gaseous YCp3 (name: tris(cyclopentadienyl)yttrium) was studied in ωB97M-V//ωB97X-D3(BJ) (remark: more diffuse functions might bind the anion more), where its Y 4d share of the extra electron's orbital in the relaxed anion equals 56 %, its C 2p share of the extra electron's orbital in the relaxed anion equals 17 %, its Y 5s share of the extra electron's orbital in the relaxed anion equals 16 %, its share of the extra electron's orbital in the relaxed anion that lies outside the free atoms' occupied shells equals 11 % and its root-mean-square radius of the extra electron's orbital in the relaxed anion equals 2.4 Å.